First-principles data

monoclinic hafnia, hydrogen interstitial paired with a hydrogen interstitial, charge +1, spin 1/2, about C1 symmetry, nucleus: Hf with 7 O at 2.10 to 2.23 Å and 1 H at 2.37 Å, with the most spin / HSE06 (remark: hardly checked against measurements for such a metal; this charge is never the stable one; the orbital term is left out, and may be large; the isotropic part lacks core polarization) / principal ¹⁷⁷Hf hyperfine value (smallest in size): -3.63 MHz / principal ¹⁷⁷Hf hyperfine value (middle in size): -20.9 MHz / principal ¹⁷⁷Hf hyperfine value (largest in size): -30.2 MHz